DFT results

- OH-terminated amorphous SiO2 (4.1 OH nm⁻²), HfCl4 adsorbed on a full inhibitor layer of 1,2,4-triazole (bound by triazole + OH* → C2H2N3* + H2O; 3.4 per nm²), less one molecule per cell,, 1.45 nm² cell, gas at 10 Pa: transition-state theory on r²SCAN+rVV10 (remark: not checked against measurements; one patch of a glass that a learned potential made; the slab has a lower form; with estimated vibrations) log10 of the equilibrium fractional coverage by the intact molecule, ignoring reactions (250 °C) 0.0